{"compound": "CdHgZnTe3", "space_group": "Pmm2", "method": "DFT-PBEsol", "remark": "doubtful: the gap is so narrow that the bands may be inverted", "CBM effective mass [mₑ]": 0.02}
{"compound": "MgCdZn₂Te₄", "space_group": "R3m", "method": "DFT-r2SCAN", "E_f [eV atom⁻¹]": -0.7}
{"compound": "PbNbP2O8", "space_group": "C2/m", "method": "SevenNet-0 (machine-learned potential)", "remark": "without LO-TO splitting", "ω_max(Γ) [cm-1]": 1083}
{"compound": "ScAg₂Ga", "space_group": "P4/mmm", "system": "lattice parameters set to ScPd₂Ga values", "method": "DFT (LDA)", "density of states N(E) averaged over approximately E_F ± 0.2 eV [states/eV per atom]": 0.443, "mean carrier speed at the Fermi energy [10⁵ m/s]": 5.398}
{"compound": "AlGaPBi", "space_group": "Cc", "method": "DFT-HSE06", "calculated band-gap energy [eV]": 1.2}
{"compound": "LaTi2Si2C", "space_group": "P4/mmm", "method": "BEEF-vdW", "average volume per atom [Å^3/atom]": 17}
{"compound": "CuInAu₂Sn₂", "space_group": "R3m", "system": "lattice parameters set to AgInAu₂Sn₂ values", "method": "HSEsol", "density of states N(E) averaged over approximately E_F ± 0.2 eV [states/eV per atom]": 0.282}
{"compound": "zirconium difluoride", "space_group": "R3m", "method": "vdW-DF3-opt2", "average volume per atom [Å^3/atom]": 14}
{"compound": "Ca₂Cu₂AsSb", "space_group": "P-6m2", "method": "DFT-r2SCAN", "density of states N(E) averaged over approximately E_F ± 0.2 eV [states/eV per atom]": 0.132}
{"compound": "ZrNi6Al", "space_group": "P4/mmm", "system": "+1.5% biaxial strain in the (110) plane", "method": "DFT-r2SCAN", "unit-cell edge length a [Å]": 3.670, "lattice constant c [Å]": 7.179, "theoretical density [g/cm3]": 8.081, "average distance from each atom to its closest neighbor [Å]": 2.507, "distance from nickel to the closest atom in its first coordination shell [Å]": 2.490, "longest Ni–neighbour distance in the first coordination sphere [Å]": 2.646}
{"compound": "CsRbAuBr", "space_group": "F-43m", "method": "OFR2", "average volume per atom [Å^3/atom]": 36}
{"compound": "cesium iodide", "space_group": "P6₃/mmc", "method": "DFT (LDA)", "lowest zone-centre optic mode frequency (negative when imaginary) [cm-1]": 46.85}